At the DFT-r2SCAN level, W2OsN (P-6m2) shows an atomic volume of 12.6 A^3/atom.
According to DFT-r2SCAN, Zr2CoCuSn2 (P-4m2) has an atomic volume of 19.4 A^3/atom.
At the DFT-r2SCAN level, Ca<sub>3</sub>YO<sub>4</sub> (P-31m) shows an atomic volume of 15.8 A^3/atom.
According to r2SCAN+rVV10, Ga<sub>7</sub>GeAs<sub>3</sub>S<sub>4</sub> (Pm) has an atomic volume of 22.1 A^3/atom.
According to DFT-r2SCAN, Sc<sub>2</sub>O (P4<sub>2</sub>/mnm) has an atomic volume of 15.3 A^3/atom.
According to DFT-r2SCAN, La<sub>2</sub>GeS (I4<sub>1</sub>/amd) has an atomic volume of 28.4 A^3/atom.
According to r2SCAN+U, Bi<sub>5</sub>V<sub>3</sub>O<sub>15</sub> (P1) has an atomic volume of 14.5 A^3/atom.
According to DFT-r2SCAN, ScZr<sub>2</sub>B<sub>2</sub>N<sub>2</sub> (R-3m) has an atomic volume of 11.1 A^3/atom.